When Ga4AlP5 [I-4m2] is calculated with PBEsol, the isotropic aggregate VS is 3.683 km/s and the Debye temperature ΘD from the average sound velocity is 447.2 K.